{"compound": "trigonal Pd4Au3Ag2Cd3", "space_group": "#164", "method": "r2SCAN meta-GGA", "electronic DOS in a window of about ±0.4 eV centered on the Fermi energy [states/eV per atom]": 0.315}
{"compound": "Nb2WCN2", "space_group": "Ima2", "method": "vdW-DF-cx", "electronic DOS in a window of about ±0.4 eV centered on the Fermi energy [states/eV per atom]": 0.133}
{"compound": "Ti2WMoAl12", "space_group": "I4/mmm", "method": "DFT (PBE)", "electronic DOS in a window of about ±0.4 eV centered on the Fermi energy [states/eV per atom]": 0.342}
{"compound": "tetragonal Sb2Sr2MgFe2O8", "space_group": "#139", "method": "r2SCAN+rVV10", "remark": "doubtful: the average over energy may be far from the value at the Fermi level itself, and can even change the other way", "electronic DOS in a window of about ±0.4 eV centered on the Fermi energy [states/eV per atom]": 0.210, "near-EF spin polarization [%]": -24.18}
{"compound": "tetragonal MnFe2Pt4Ni5", "space_group": "#99", "system": "+3% axial strain along [001] at fixed cross-section", "method": "DFT (PBEsol)", "electronic DOS in a window of about ±0.4 eV centered on the Fermi energy [states/eV per atom]": 0.896, "near-EF spin polarization [%]": -35.51, "largest local magnetic moment (spin contribution) [Bohr magnetons]": 3.495, "uniaxial normal stress (compression negative) [GPa]": 8.207}
{"compound": "hexagonal LaIr3GeSi", "space_group": "#191", "method": "DFT (PBE)", "electronic DOS in a window of about ±0.4 eV centered on the Fermi energy [states/eV per atom]": 0.304}
{"compound": "orthorhombic Ti2PtNiSi2", "space_group": "#31", "system": "+1.5% biaxial strain parallel to (010)", "method": "BLYP", "electronic DOS in a window of about ±0.4 eV centered on the Fermi energy [states/eV per atom]": 0.600, "strain energy [meV atom⁻¹]": 6.014, "average of the two in-plane principal stresses (tension taken as positive) [GPa]": 4.159}
{"compound": "monoclinic Pt3Pd4NiSi8", "space_group": "#6", "system": "uniaxial [100] strain of -1.5%", "method": "r2SCAN meta-GGA", "electronic DOS in a window of about ±0.4 eV centered on the Fermi energy [states/eV per atom]": 0.242}
{"compound": "hexagonal W3ReS8", "space_group": "#187", "system": "pressure: 0.5 GPa", "method": "DFT (PBEsol)", "electronic DOS in a window of about ±0.4 eV centered on the Fermi energy [states/eV per atom]": 0.243, "near-EF spin polarization [%]": 8.56, "largest local magnetic moment (spin contribution) [Bohr magnetons]": 0.207}
{"compound": "tetragonal MnHg3", "space_group": "#123", "method": "LAK", "electronic DOS in a window of about ±0.4 eV centered on the Fermi energy [states/eV per atom]": 0.399, "largest local magnetic moment (spin contribution) [Bohr magnetons]": 4.351}
{"compound": "monoclinic ordered Hf0.125Ti0.875Si0.875Ge0.125", "space_group": "#6", "system": "pressure: 4.5 GPa", "method": "DFT (PBE)", "electronic DOS in a window of about ±0.4 eV centered on the Fermi energy [states/eV per atom]": 0.387}
{"compound": "monoclinic Ag3Cu3Sn2", "space_group": "#6", "system": "uniaxial [001] strain of +0.8%", "method": "PBEsol+D3", "electronic DOS in a window of about ±0.4 eV centered on the Fermi energy [states/eV per atom]": 0.259}
{"compound": "trigonal ordered W0.5Mo0.5Al5", "space_group": "#149", "system": "-1% biaxial strain parallel to (10-10)", "method": "r2SCAN meta-GGA", "electronic DOS in a window of about ±0.4 eV centered on the Fermi energy [states/eV per atom]": 0.179}
{"compound": "orthorhombic MnCo6", "space_group": "#63", "method": "DFT-LDA", "remark": "doubtful", "electronic DOS in a window of about ±0.4 eV centered on the Fermi energy [states/eV per atom]": 1.487, "near-EF spin polarization [%]": -17.58, "largest local magnetic moment (spin contribution) [Bohr magnetons]": 1.192}
{"compound": "orthorhombic WSnS4", "space_group": "#31", "method": "r2SCAN+rVV10", "electronic DOS in a window of about ±0.4 eV centered on the Fermi energy [states/eV per atom]": 0.308}
{"compound": "CPb3", "space_group": "Pm", "system": "-3.6% uniaxial strain along [100]", "method": "r2SCAN+rVV10", "electronic DOS in a window of about ±0.4 eV centered on the Fermi energy [states/eV per atom]": 0.356, "strain energy [meV atom⁻¹]": 2.226, "uniaxial normal stress (compression negative) [GPa]": -0.540}
{"compound": "trigonal Ti3Nb3Al2C4", "space_group": "#164", "system": "+3% biaxial strain parallel to (0001)", "method": "DFT (PBE)", "electronic DOS in a window of about ±0.4 eV centered on the Fermi energy [states/eV per atom]": 0.321}
{"compound": "orthorhombic AuInSn", "space_group": "#38", "system": "uniaxial [001] strain of +2%", "method": "r2SCAN meta-GGA", "electronic DOS in a window of about ±0.4 eV centered on the Fermi energy [states/eV per atom]": 0.355, "strain energy [meV atom⁻¹]": 1.387, "uniaxial normal stress (compression negative) [GPa]": 1.062}
{"compound": "trigonal ordered W0.5Mo0.5N", "space_group": "#164", "method": "DFT (PBEsol)", "remark": "doubtful: the cells may differ in a second way, such as a distortion that only some of them made, so their differences needn't come from the stated change", "electronic DOS in a window of about ±0.4 eV centered on the Fermi energy [states/eV per atom]": 0.439}
{"compound": "trigonal ordered ReS1.25Se0.25Te0.5", "space_group": "#156", "method": "DFT-LDA", "electronic DOS in a window of about ±0.4 eV centered on the Fermi energy [states/eV per atom]": 0.743}
{"compound": "trigonal WTa3SSe7", "space_group": "#156", "method": "r2SCAN meta-GGA", "electronic DOS in a window of about ±0.4 eV centered on the Fermi energy [states/eV per atom]": 0.489}
{"compound": "TaSe2", "space_group": "Pa-3", "method": "rev-vdW-DF2", "electronic DOS in a window of about ±0.4 eV centered on the Fermi energy [states/eV per atom]": 0.958}
{"compound": "thiospinel Co3S4", "system": "+2.25% equibiaxial strain in (001), other strain components zero", "method": "DFT (PBEsol)", "electronic DOS in a window of about ±0.4 eV centered on the Fermi energy [states/eV per atom]": 0.652, "strain energy [meV atom⁻¹]": 14.29, "average of the two in-plane principal stresses (tension taken as positive) [GPa]": 7.082}
{"compound": "hexagonal Zr10Al3Sb3", "space_group": "#189", "system": "+2.4% biaxial strain parallel to (0001)", "method": "LAK", "electronic DOS in a window of about ±0.4 eV centered on the Fermi energy [states/eV per atom]": 0.536}